{"formula": "a-Ga-Zn-O (cation ratio Ga:Zn = 1:2)", "case": "nearest metal to an H on metal at an O vacancy holding one H (charge -1; with two electrons trapped on metals)", "xc": "LAK on r2SCAN geometries", "remark": "such values missed their lab check; a learned potential made the glass; some sites may ionize in a larger cell; some sites include a lasting rearrangement of the glass; most sites are probably less stable than at charge +1", "size of the quadrupole coupling C_Q of ⁶⁷Zn (mean over 13 sites where that is Zn) [MHz]": 25.6, "size of the quadrupole coupling C_Q of ⁶⁷Zn (lowest of 13 sites where that is Zn) [MHz]": 7.2, "size of the quadrupole coupling C_Q of ⁶⁷Zn (highest of 13 sites where that is Zn) [MHz]": 56.2, "scatter (1σ) of the size of the quadrupole coupling C_Q of ⁶⁷Zn (over 13 sites where that is Zn) [MHz]": 13.2, "size of the quadrupole coupling C_Q of ⁷¹Ga (mean over 10 sites where that is Ga) [MHz]": 21.7, "size of the quadrupole coupling C_Q of ⁷¹Ga (lowest of 10 sites where that is Ga) [MHz]": 11.6}
{"formula": "a-Ga-Zn-O (cation ratio Ga:Zn = 1:1)", "case": "nearest metal to an H on metal at interstitial H (charge -1)", "xc": "LAK on r2SCAN geometries", "remark": "such values missed their lab check; a learned potential made the glass; some sites aren't minima in HSE06; some sites include a lasting rearrangement of the glass; most sites probably have a lower form", "size of the quadrupole coupling C_Q of ⁶⁷Zn (mean over 25 sites where that is Zn) [MHz]": 23.4, "size of the quadrupole coupling C_Q of ⁶⁷Zn (lowest of 25 sites where that is Zn) [MHz]": 13.1, "size of the quadrupole coupling C_Q of ⁶⁷Zn (highest of 25 sites where that is Zn) [MHz]": 35.7, "scatter (1σ) of the size of the quadrupole coupling C_Q of ⁶⁷Zn (over 25 sites where that is Zn) [MHz]": 6.0, "size of the quadrupole coupling C_Q of ⁶⁷Zn (mean over the 17 sites where it's bonded to 3 O and 1 H) [MHz]": 24.1, "size of the quadrupole coupling C_Q of ⁶⁷Zn (mean over the 8 sites where it's bonded to 4 O and 1 H) [MHz]": 21.8}